First-principles data

## gas-phase reaction of SnCl4 with (CH3)2NNH2 to form Sn(CH3N(CH3)NH)Cl3 by proton transfer and HCl elimination
transition-state theory with Eckart tunneling on PW6B95-D3(BJ)//ωB97X-D3(BJ) results
remark: the same calculation in ωB97M-V missed its lab check on rates
log₁₀ of the rate coefficient in cm³ molecule⁻¹ s⁻¹ at 100 °C in the high-pressure limit: -22.5
log₁₀ of the rate coefficient in cm³ molecule⁻¹ s⁻¹ at 200 °C in the high-pressure limit: -20.9
log₁₀ of the rate coefficient in cm³ molecule⁻¹ s⁻¹ at 300 °C in the high-pressure limit: -19.8
log₁₀ of the rate coefficient in cm³ molecule⁻¹ s⁻¹ at 400 °C in the high-pressure limit: -19.0

## the gas-phase protolysis WH3Cl3 + H2 → WH4Cl2 + HCl
transition-state theory with Eckart tunneling on ωB97M-V//ωB97X-D3(BJ) results
remark: this method missed its lab check on rates; a lower saddle may exist
log₁₀ of the rate coefficient in cm³ molecule⁻¹ s⁻¹ at 100 °C in the high-pressure limit: -29.6
log₁₀ of the rate coefficient in cm³ molecule⁻¹ s⁻¹ at 200 °C in the high-pressure limit: -25.8
log₁₀ of the rate coefficient in cm³ molecule⁻¹ s⁻¹ at 300 °C in the high-pressure limit: -23.3
log₁₀ of the rate coefficient in cm³ molecule⁻¹ s⁻¹ at 400 °C in the high-pressure limit: -21.5

## vapor-phase conversion of AlH(CH3)2 and SiCl(CH3)3 into AlH(CH3)Cl and Si(CH3)4 by exchange of ligands
transition-state theory with Eckart tunneling on PW6B95-D3(BJ)//ωB97X-D3(BJ) results
remark: not checked against measurements
log₁₀ of the rate coefficient in cm³ molecule⁻¹ s⁻¹ at 100 °C in the high-pressure limit: -26.4
log₁₀ of the rate coefficient in cm³ molecule⁻¹ s⁻¹ at 200 °C in the high-pressure limit: -24.1
log₁₀ of the rate coefficient in cm³ molecule⁻¹ s⁻¹ at 300 °C in the high-pressure limit: -22.6
log₁₀ of the rate coefficient in cm³ molecule⁻¹ s⁻¹ at 400 °C in the high-pressure limit: -21.5

## gas-phase abstraction Mo((CH3)3CN)2Cl2 + H → Mo(CH3C(CH2)(CH3)N)((CH3)3CN)Cl2 + H2
transition-state theory with Eckart tunneling on ωB97M-V//ωB97X-D3(BJ) results
remark: not checked against measurements
log₁₀ of the rate coefficient in cm³ molecule⁻¹ s⁻¹ at 100 °C in the high-pressure limit: -16.5
log₁₀ of the rate coefficient in cm³ molecule⁻¹ s⁻¹ at 200 °C in the high-pressure limit: -15.3
log₁₀ of the rate coefficient in cm³ molecule⁻¹ s⁻¹ at 300 °C in the high-pressure limit: -14.5
log₁₀ of the rate coefficient in cm³ molecule⁻¹ s⁻¹ at 400 °C in the high-pressure limit: -13.8

## gas-phase reaction of RuF5 with (CH3)2NNH2 to form Ru(CH3N(CH3)NH)F4 by proton transfer and HF elimination
transition-state theory with Eckart tunneling on r²SCAN-D4//ωB97X-D3(BJ) results
remark: the same calculation in ωB97M-V missed its lab check on rates; in ωB97M-V at 300 °C it's limited by collisions, so only an upper bound; needs a change of spin, so may be far slower; overstated, as the saddle lies below the reactants
log10 k at 100 °C (quartet path, high-pressure limit, k in cm³ molecule⁻¹ s⁻¹): -9.5
log10 k at 200 °C (quartet path, high-pressure limit, k in cm³ molecule⁻¹ s⁻¹): -9.4
log10 k at 300 °C (quartet path, high-pressure limit, k in cm³ molecule⁻¹ s⁻¹): -9.4
log10 k at 400 °C (quartet path, high-pressure limit, k in cm³ molecule⁻¹ s⁻¹): -9.4

## gas-phase ligand metathesis of bis(cyclopentadienyl)dihydridotungsten with SiCl4 giving chlorobis(cyclopentadienyl)hydridotungsten and SiHCl3
transition-state theory with Eckart tunneling on PBE0-D3(BJ)//ωB97X-D3(BJ) results
remark: not checked against measurements
log₁₀ of the rate coefficient in cm³ molecule⁻¹ s⁻¹ at 100 °C in the high-pressure limit: -34.7
log₁₀ of the rate coefficient in cm³ molecule⁻¹ s⁻¹ at 200 °C in the high-pressure limit: -30.5
log₁₀ of the rate coefficient in cm³ molecule⁻¹ s⁻¹ at 300 °C in the high-pressure limit: -27.8
log₁₀ of the rate coefficient in cm³ molecule⁻¹ s⁻¹ at 400 °C in the high-pressure limit: -25.9

## vapor-phase conversion of SiHF3 and SiH4 into SiH2F2 and SiH3F by exchange of ligands
transition-state theory with Eckart tunneling on r²SCAN-D4//ωB97X-D3(BJ) results
remark: not checked against measurements
log₁₀ of the rate coefficient in cm³ molecule⁻¹ s⁻¹ at 100 °C in the high-pressure limit: -36.7
log₁₀ of the rate coefficient in cm³ molecule⁻¹ s⁻¹ at 200 °C in the high-pressure limit: -31.6
log₁₀ of the rate coefficient in cm³ molecule⁻¹ s⁻¹ at 300 °C in the high-pressure limit: -28.3
log₁₀ of the rate coefficient in cm³ molecule⁻¹ s⁻¹ at 400 °C in the high-pressure limit: -25.9

## gas-phase ligand exchange Cu(hfac)(vtms) + BH3 → CuH(vtms) + BH2OC(CF3)(CHC(CF3)(O)), hfac: hexafluoroacetylacetonate, vtms: vinyltrimethylsilane, SiC5H12
transition-state theory with Eckart tunneling on ωB97M-V//ωB97X-D3(BJ) results
remark: not checked against measurements; overstated, as the saddle lies below the reactants
log₁₀ of the rate coefficient in cm³ molecule⁻¹ s⁻¹ at 100 °C in the high-pressure limit: -10.6
log₁₀ of the rate coefficient in cm³ molecule⁻¹ s⁻¹ at 200 °C in the high-pressure limit: -9.9
log₁₀ of the rate coefficient in cm³ molecule⁻¹ s⁻¹ at 300 °C in the high-pressure limit: -10.0
log₁₀ of the rate coefficient in cm³ molecule⁻¹ s⁻¹ at 400 °C in the high-pressure limit: -10.5

## gas-phase oxygen transfer Ru(CH3)Cp(CO) + N2O → RuO(CH3)Cp(CO) + N2
transition-state theory with Eckart tunneling on r²SCAN-D4//ωB97X-D3(BJ) results
remark: the same calculation in ωB97M-V missed its lab check on rates; spin-contaminated; needs a change of spin, so may be far slower; a far lower saddle may exist
singlet-channel log₁₀[k∞(100 °C)/(cm³ molecule⁻¹ s⁻¹)]: -16.6
singlet-channel log₁₀[k∞(200 °C)/(cm³ molecule⁻¹ s⁻¹)]: -16.1
singlet-channel log₁₀[k∞(300 °C)/(cm³ molecule⁻¹ s⁻¹)]: -15.7
singlet-channel log₁₀[k∞(400 °C)/(cm³ molecule⁻¹ s⁻¹)]: -15.4

## gas-phase abstraction Ni(EtCp)2 + F → Ni(cyclo[C(CHCH3)CHCHCHCH])(EtCp) + HF
transition-state theory with Eckart tunneling on r²SCAN-D4//ωB97X-D3(BJ) results
remark: not checked against measurements; in ωB97M-V at 300 °C it's limited by collisions, so only an upper bound; overstated, as the saddle lies below the reactants
log₁₀ of the rate coefficient in cm³ molecule⁻¹ s⁻¹ at 100 °C in the high-pressure limit: -9.3
log₁₀ of the rate coefficient in cm³ molecule⁻¹ s⁻¹ at 200 °C in the high-pressure limit: -9.2
log₁₀ of the rate coefficient in cm³ molecule⁻¹ s⁻¹ at 300 °C in the high-pressure limit: -9.2
log₁₀ of the rate coefficient in cm³ molecule⁻¹ s⁻¹ at 400 °C in the high-pressure limit: -9.2

## the gas-phase protolysis ReCl5 + CH3OH → Re(CH3O)Cl4 + HCl
transition-state theory with Eckart tunneling on r²SCAN-D4//ωB97X-D3(BJ) results
remark: the same calculation in ωB97M-V missed its lab check on rates; strong spin-orbit coupling is left out
log₁₀ of the rate coefficient in cm³ molecule⁻¹ s⁻¹ at 100 °C in the high-pressure limit: -11.9
log₁₀ of the rate coefficient in cm³ molecule⁻¹ s⁻¹ at 200 °C in the high-pressure limit: -12.3
log₁₀ of the rate coefficient in cm³ molecule⁻¹ s⁻¹ at 300 °C in the high-pressure limit: -12.6
log₁₀ of the rate coefficient in cm³ molecule⁻¹ s⁻¹ at 400 °C in the high-pressure limit: -12.7

## vapor-phase conversion of CuCl and GeH4 into CuH and GeH3Cl by exchange of ligands
transition-state theory with Eckart tunneling on PBE0-D3(BJ)//ωB97X-D3(BJ) results
remark: not checked against measurements
log₁₀ of the rate coefficient in cm³ molecule⁻¹ s⁻¹ at 100 °C in the high-pressure limit: -16.4
log₁₀ of the rate coefficient in cm³ molecule⁻¹ s⁻¹ at 200 °C in the high-pressure limit: -14.8
log₁₀ of the rate coefficient in cm³ molecule⁻¹ s⁻¹ at 300 °C in the high-pressure limit: -13.9
log₁₀ of the rate coefficient in cm³ molecule⁻¹ s⁻¹ at 400 °C in the high-pressure limit: -13.3

## SnCl2 + PH3 → Sn(PH2)Cl + HCl (gas-phase protonolysis)
transition-state theory with Eckart tunneling on CCSD(T)//ωB97X-D3(BJ) results
remark: the same calculation in ωB97M-V missed its lab check on rates; its basis overbinds saddles with such heavy atoms, so the barrier is probably too low
log₁₀ of the rate coefficient in cm³ molecule⁻¹ s⁻¹ at 100 °C in the high-pressure limit: -25.5
log₁₀ of the rate coefficient in cm³ molecule⁻¹ s⁻¹ at 200 °C in the high-pressure limit: -22.9
log₁₀ of the rate coefficient in cm³ molecule⁻¹ s⁻¹ at 300 °C in the high-pressure limit: -21.1
log₁₀ of the rate coefficient in cm³ molecule⁻¹ s⁻¹ at 400 °C in the high-pressure limit: -19.8

## gas-phase addition Mo((CH3)3CN)2(N(CH3)2)2 + CH3OH -> Mo((CH3)3CNH)((CH3)3CN)(N(CH3)2)2(CH3O)
transition-state theory with Eckart tunneling on PW6B95-D3(BJ)//ωB97X-D3(BJ) results
remark: not checked against measurements; may be far slower at low pressure
log₁₀ of the rate coefficient in cm³ molecule⁻¹ s⁻¹ at 100 °C in the high-pressure limit: -22.4
log₁₀ of the rate coefficient in cm³ molecule⁻¹ s⁻¹ at 200 °C in the high-pressure limit: -21.1
log₁₀ of the rate coefficient in cm³ molecule⁻¹ s⁻¹ at 300 °C in the high-pressure limit: -20.1
log₁₀ of the rate coefficient in cm³ molecule⁻¹ s⁻¹ at 400 °C in the high-pressure limit: -19.4

## gas-phase abstraction Rh(EtCp)(CO)2 + O → Rh(cyclo[C(CHCH3)CHCHCHCH])(CO)2 + OH
transition-state theory with Eckart tunneling on PW6B95-D3(BJ)//ωB97X-D3(BJ) results
remark: not checked against measurements; overstated, as the saddle lies below the reactants
log₁₀ of the rate coefficient in cm³ molecule⁻¹ s⁻¹ at 100 °C in the high-pressure limit: -9.2
log₁₀ of the rate coefficient in cm³ molecule⁻¹ s⁻¹ at 200 °C in the high-pressure limit: -9.2
log₁₀ of the rate coefficient in cm³ molecule⁻¹ s⁻¹ at 300 °C in the high-pressure limit: -9.2
log₁₀ of the rate coefficient in cm³ molecule⁻¹ s⁻¹ at 400 °C in the high-pressure limit: -9.3

## gas-phase oxidative addition of SiHCl3 to RhH(CO)3 to form RhH2(SiCl3)(CO)3
transition-state theory with Eckart tunneling on PBE0-D3(BJ)//ωB97X-D3(BJ) results
remark: the same calculation in ωB97M-V missed its lab check on rates; overstated, as the saddle lies below the reactants; may be far slower at low pressure
log₁₀ of the rate coefficient in cm³ molecule⁻¹ s⁻¹ at 100 °C in the high-pressure limit: -13.3
log₁₀ of the rate coefficient in cm³ molecule⁻¹ s⁻¹ at 200 °C in the high-pressure limit: -13.8
log₁₀ of the rate coefficient in cm³ molecule⁻¹ s⁻¹ at 300 °C in the high-pressure limit: -14.1
log₁₀ of the rate coefficient in cm³ molecule⁻¹ s⁻¹ at 400 °C in the high-pressure limit: -14.3

## gas-phase abstraction Ir(cod)Cp + CH3 → Ir(cyclo[CH2CH2CHCHCH2CHCHCH])Cp + CH4, cod: 1,5-cyclooctadiene
transition-state theory with Eckart tunneling on r²SCAN-D4//ωB97X-D3(BJ) results
remark: not checked against measurements
log₁₀ of the rate coefficient in cm³ molecule⁻¹ s⁻¹ at 100 °C in the high-pressure limit: -15.5
log₁₀ of the rate coefficient in cm³ molecule⁻¹ s⁻¹ at 200 °C in the high-pressure limit: -15.2
log₁₀ of the rate coefficient in cm³ molecule⁻¹ s⁻¹ at 300 °C in the high-pressure limit: -14.8
log₁₀ of the rate coefficient in cm³ molecule⁻¹ s⁻¹ at 400 °C in the high-pressure limit: -14.6

## gas-phase reaction Hf(CH3O)(MeCp)2(CH3) + Si(NH2)4 → Hf(CH3O)(MeCp)(CH3)(NH2) + Si(NH2)3(cyclo[C(CH3)CHCHCHCH]), second reactant: a molecular model of an amino group; surface modeled: silicon nitride
transition-state theory with Eckart tunneling on r²SCAN-D4//ωB97X-D3(BJ) results
remark: not checked against measurements; another of the model's groups binds in the highest saddle, which may lie too low
log₁₀ of the rate coefficient in cm³ molecule⁻¹ s⁻¹ at 100 °C in the high-pressure limit: -33.8
log₁₀ of the rate coefficient in cm³ molecule⁻¹ s⁻¹ at 200 °C in the high-pressure limit: -30.3
log₁₀ of the rate coefficient in cm³ molecule⁻¹ s⁻¹ at 300 °C in the high-pressure limit: -28.0
log₁₀ of the rate coefficient in cm³ molecule⁻¹ s⁻¹ at 400 °C in the high-pressure limit: -26.4

## gas-phase reaction Hf(CH3O)(MeCp)2(CH3) + SiH(NH2)3 → HfH(MeCp)2(CH3) + Si(NH2)3(OCH3), second reactant: a molecular model of a hydride on nitride; surface modeled: silicon nitride
transition-state theory with Eckart tunneling on PBE0-D3(BJ)//ωB97X-D3(BJ) results
remark: not checked against measurements; part of the path wasn't followed, so the barrier may be higher
log₁₀ of the rate coefficient in cm³ molecule⁻¹ s⁻¹ at 100 °C in the high-pressure limit: -19.7
log₁₀ of the rate coefficient in cm³ molecule⁻¹ s⁻¹ at 200 °C in the high-pressure limit: -19.1
log₁₀ of the rate coefficient in cm³ molecule⁻¹ s⁻¹ at 300 °C in the high-pressure limit: -18.7
log₁₀ of the rate coefficient in cm³ molecule⁻¹ s⁻¹ at 400 °C in the high-pressure limit: -18.3

## vapor-phase conversion of GaF3 and SiCl(CH3)3 into GaClF2 and SiF(CH3)3 by exchange of ligands
transition-state theory with Eckart tunneling on CCSD(T)//ωB97X-D3(BJ) results
remark: not checked against measurements; overstated, as the saddle lies below the reactants; its basis overbinds saddles with such heavy atoms, so the barrier is probably too low
log₁₀ of the rate coefficient in cm³ molecule⁻¹ s⁻¹ at 100 °C in the high-pressure limit: -11.1
log₁₀ of the rate coefficient in cm³ molecule⁻¹ s⁻¹ at 200 °C in the high-pressure limit: -11.8
log₁₀ of the rate coefficient in cm³ molecule⁻¹ s⁻¹ at 300 °C in the high-pressure limit: -12.3
log₁₀ of the rate coefficient in cm³ molecule⁻¹ s⁻¹ at 400 °C in the high-pressure limit: -12.6

## TaBr2F3 + HF → TaBrF4 + HBr (gas-phase protonolysis)
transition-state theory with Eckart tunneling on PBE0-D3(BJ)//ωB97X-D3(BJ) results
remark: the same calculation in ωB97M-V missed its lab check on rates; overstated, as the saddle lies below the reactants
log₁₀ of the rate coefficient in cm³ molecule⁻¹ s⁻¹ at 100 °C in the high-pressure limit: -12.3
log₁₀ of the rate coefficient in cm³ molecule⁻¹ s⁻¹ at 200 °C in the high-pressure limit: -12.5
log₁₀ of the rate coefficient in cm³ molecule⁻¹ s⁻¹ at 300 °C in the high-pressure limit: -12.6
log₁₀ of the rate coefficient in cm³ molecule⁻¹ s⁻¹ at 400 °C in the high-pressure limit: -12.7

## gas-phase reaction of InCl3 with CH3C(O)OH to form In(CH3C(O)O)Cl2 by proton transfer and HCl elimination
transition-state theory with Eckart tunneling on CCSD(T)//ωB97X-D3(BJ) results
remark: the same calculation in ωB97M-V missed its lab check on rates; overstated, as the saddle lies below the reactants; its basis overbinds saddles with such heavy atoms, so the barrier is probably too low
log₁₀ of the rate coefficient in cm³ molecule⁻¹ s⁻¹ at 100 °C in the high-pressure limit: -12.3
log₁₀ of the rate coefficient in cm³ molecule⁻¹ s⁻¹ at 200 °C in the high-pressure limit: -12.7
log₁₀ of the rate coefficient in cm³ molecule⁻¹ s⁻¹ at 300 °C in the high-pressure limit: -13.0
log₁₀ of the rate coefficient in cm³ molecule⁻¹ s⁻¹ at 400 °C in the high-pressure limit: -13.1

## the gas-phase protolysis MoI4 + CH3OH → Mo(CH3O)I3 + HI
transition-state theory with Eckart tunneling on PBE0-D3(BJ)//ωB97X-D3(BJ) results
remark: the same calculation in ωB97M-V missed its lab check on rates
log₁₀ of the rate coefficient in cm³ molecule⁻¹ s⁻¹ at 100 °C in the high-pressure limit: -18.0
log₁₀ of the rate coefficient in cm³ molecule⁻¹ s⁻¹ at 200 °C in the high-pressure limit: -17.1
log₁₀ of the rate coefficient in cm³ molecule⁻¹ s⁻¹ at 300 °C in the high-pressure limit: -16.5
log₁₀ of the rate coefficient in cm³ molecule⁻¹ s⁻¹ at 400 °C in the high-pressure limit: -16.0

## the gas-phase ligand exchange MoO2(acac)2 + SiH2Cl2 → MoO2(acac)Cl + SiH2ClOC(CH3)(CHC(CH3)(O)), acac: acetylacetonate
transition-state theory with Eckart tunneling on r²SCAN-D4//ωB97X-D3(BJ) results
remark: not checked against measurements; part of the path wasn't followed, so the barrier may be higher
log₁₀ of the rate coefficient in cm³ molecule⁻¹ s⁻¹ at 100 °C in the high-pressure limit: -28.1
log₁₀ of the rate coefficient in cm³ molecule⁻¹ s⁻¹ at 200 °C in the high-pressure limit: -25.6
log₁₀ of the rate coefficient in cm³ molecule⁻¹ s⁻¹ at 300 °C in the high-pressure limit: -23.9
log₁₀ of the rate coefficient in cm³ molecule⁻¹ s⁻¹ at 400 °C in the high-pressure limit: -22.6

## gas-phase insertion reaction of SiHCl with SiF4 giving SiHClFSiF3
transition-state theory with Eckart tunneling on PBE0-D3(BJ)//ωB97X-D3(BJ) results
remark: the same calculation in ωB97M-V missed its lab check on rates; may be far slower at low pressure
log₁₀ of the rate coefficient in cm³ molecule⁻¹ s⁻¹ at 100 °C in the high-pressure limit: -17.2
log₁₀ of the rate coefficient in cm³ molecule⁻¹ s⁻¹ at 200 °C in the high-pressure limit: -16.5
log₁₀ of the rate coefficient in cm³ molecule⁻¹ s⁻¹ at 300 °C in the high-pressure limit: -15.9
log₁₀ of the rate coefficient in cm³ molecule⁻¹ s⁻¹ at 400 °C in the high-pressure limit: -15.5

## PtF6 + HCl → PtClF5 + HF (gas-phase protonolysis)
transition-state theory with Eckart tunneling on PBE0-D3(BJ)//ωB97X-D3(BJ) results
remark: the same calculation in ωB97M-V missed its lab check on rates; overstated, as the saddle lies below the reactants; strong spin-orbit coupling is left out
log₁₀ of the rate coefficient in cm³ molecule⁻¹ s⁻¹ at 100 °C in the high-pressure limit: -12.0
log₁₀ of the rate coefficient in cm³ molecule⁻¹ s⁻¹ at 200 °C in the high-pressure limit: -11.7
log₁₀ of the rate coefficient in cm³ molecule⁻¹ s⁻¹ at 300 °C in the high-pressure limit: -11.5
log₁₀ of the rate coefficient in cm³ molecule⁻¹ s⁻¹ at 400 °C in the high-pressure limit: -11.4

## gas-phase protolysis Rh(MeCp)(chd) + PH3 → Rh(PH2)(chd) + MeCpH, MeCpH: 1-methylcyclopentadiene, chd: 1,3-cyclohexadiene
transition-state theory with Eckart tunneling on ωB97M-V//ωB97X-D3(BJ) results
remark: this method missed its lab check on rates
log₁₀ of the rate coefficient in cm³ molecule⁻¹ s⁻¹ at 100 °C in the high-pressure limit: -32.9
log₁₀ of the rate coefficient in cm³ molecule⁻¹ s⁻¹ at 200 °C in the high-pressure limit: -28.8
log₁₀ of the rate coefficient in cm³ molecule⁻¹ s⁻¹ at 300 °C in the high-pressure limit: -26.1
log₁₀ of the rate coefficient in cm³ molecule⁻¹ s⁻¹ at 400 °C in the high-pressure limit: -24.2

## InClI2 + HI → InI3 + HCl (gas-phase protonolysis)
transition-state theory with Eckart tunneling on PBE0-D3(BJ)//ωB97X-D3(BJ) results
remark: the same calculation in ωB97M-V missed its lab check on rates; overstated, as the saddle lies below the reactants
log₁₀ of the rate coefficient in cm³ molecule⁻¹ s⁻¹ at 100 °C in the high-pressure limit: -10.6
log₁₀ of the rate coefficient in cm³ molecule⁻¹ s⁻¹ at 200 °C in the high-pressure limit: -11.2
log₁₀ of the rate coefficient in cm³ molecule⁻¹ s⁻¹ at 300 °C in the high-pressure limit: -11.6
log₁₀ of the rate coefficient in cm³ molecule⁻¹ s⁻¹ at 400 °C in the high-pressure limit: -11.9

## SiBr4 + CH3CH2OH → SiBr3OCH2CH3 + HBr (gas-phase protonolysis)
transition-state theory with Eckart tunneling on ωB97M-V//ωB97X-D3(BJ) results
remark: this method missed its lab check on rates; part of the path wasn't followed, so the barrier may be higher
log₁₀ of the rate coefficient in cm³ molecule⁻¹ s⁻¹ at 100 °C in the high-pressure limit: -22.2
log₁₀ of the rate coefficient in cm³ molecule⁻¹ s⁻¹ at 200 °C in the high-pressure limit: -20.7
log₁₀ of the rate coefficient in cm³ molecule⁻¹ s⁻¹ at 300 °C in the high-pressure limit: -19.6
log₁₀ of the rate coefficient in cm³ molecule⁻¹ s⁻¹ at 400 °C in the high-pressure limit: -18.9

## gas-phase silylation Cu(iPr-amd) + SiHCl3 → Cu(SiCl3) + HiPr-amd, HiPr-amd: N,N'-diisopropylacetamidine, iPr-amd: N,N'-diisopropylacetamidinate
transition-state theory with Eckart tunneling on ωB97M-V//ωB97X-D3(BJ) results
remark: not checked against measurements; overstated, as the saddle lies below the reactants; the pair may be trapped as a complex
log₁₀ of the rate coefficient in cm³ molecule⁻¹ s⁻¹ at 100 °C in the high-pressure limit: -11.7
log₁₀ of the rate coefficient in cm³ molecule⁻¹ s⁻¹ at 200 °C in the high-pressure limit: -12.6
log₁₀ of the rate coefficient in cm³ molecule⁻¹ s⁻¹ at 300 °C in the high-pressure limit: -13.1
log₁₀ of the rate coefficient in cm³ molecule⁻¹ s⁻¹ at 400 °C in the high-pressure limit: -13.4

## SiCl(CH3)3 + CH3CH2OH → Si(CH3)3(OCH2CH3) + HCl (gas-phase protonolysis)
transition-state theory with Eckart tunneling on r²SCAN-D4//ωB97X-D3(BJ) results
remark: the same calculation in ωB97M-V missed its lab check on rates
log₁₀ of the rate coefficient in cm³ molecule⁻¹ s⁻¹ at 100 °C in the high-pressure limit: -27.9
log₁₀ of the rate coefficient in cm³ molecule⁻¹ s⁻¹ at 200 °C in the high-pressure limit: -25.2
log₁₀ of the rate coefficient in cm³ molecule⁻¹ s⁻¹ at 300 °C in the high-pressure limit: -23.5
log₁₀ of the rate coefficient in cm³ molecule⁻¹ s⁻¹ at 400 °C in the high-pressure limit: -22.2

## the gas-phase protolysis TiCp(OH)2Cl + H2O → TiCp(OH)3 + HCl
transition-state theory with Eckart tunneling on PBE0-D3(BJ)//ωB97X-D3(BJ) results
remark: the same calculation in ωB97M-V missed its lab check on rates
log₁₀ of the rate coefficient in cm³ molecule⁻¹ s⁻¹ at 100 °C in the high-pressure limit: -18.2
log₁₀ of the rate coefficient in cm³ molecule⁻¹ s⁻¹ at 200 °C in the high-pressure limit: -17.5
log₁₀ of the rate coefficient in cm³ molecule⁻¹ s⁻¹ at 300 °C in the high-pressure limit: -17.0
log₁₀ of the rate coefficient in cm³ molecule⁻¹ s⁻¹ at 400 °C in the high-pressure limit: -16.6